Simulation summary

Calculations on a dilute Si impurity in tantalum molybdenum carbide Ta<sub>2</sub>Mo<sub>2</sub>C<sub>3</sub> (space group C2/m) with r2SCAN meta-GGA yield a heat of solution of Si on Ta's site of 2.85 eV, a heat of solution of Si on Ta's site at saturation of 3.93 eV and a change of volume by one atom of Si on Ta's site of -3.9 Å³.